Simulation summary

NbCrPt6 (space group P4/mmm)
functional: MVS
calculated band gap: 0.00 eV

Ta2MoAs6 (space group C222)
functional: GGA-PBEsol
calculated band gap: 0.00 eV

SrCaTe4 (space group P4/nbm), +0.8% uniaxial deformation along [110]
functional: DFT-LDA
remark: doubtful: the gap is so narrow that the bands may be crossed or inverted
calculated band gap: 0.05 eV

Cs3KAg2As2 (space group Pm), constrained to the Cs3KAg2P2 lattice
functional: DFT-LDA
calculated band gap: 0.90 eV

Mg2SnS4 (space group I-42m), (100) plane strained biaxially by +3.6%, remaining dimensions unchanged
functional: HSE
calculated band gap: 3.52 eV
measured: unstrained Mg2SnS4 (orthorhombic, Pnma): band gap = 2.05 eV (approximate)

wurtzite-derived beryllium silicon nitride, -0.5% isotropic strain within the (010) plane
functional: r²SCAN
calculated band gap: 5.81 eV

C5H5ClIN (space group P21/m)
functional: HSE06+D3
calculated band gap: 3.07 eV

LiGaSTe (space group Cc)
functional: HSE
calculated band gap: 3.04 eV

NbMnAl (space group P63/mmc)
functional: HISS
calculated band gap: 0.00 eV

Ti3Ga4 (space group Immm), uniaxially strained by +2% along [100], zero transverse strain
functional: r²SCAN
calculated band gap: 0.00 eV

CdHgZn2S4 (space group Pm)
functional: HSE
calculated band gap: 1.96 eV

Zr4Co2NiZn (space group R-3m)
functional: r²SCAN
calculated band gap: 0.00 eV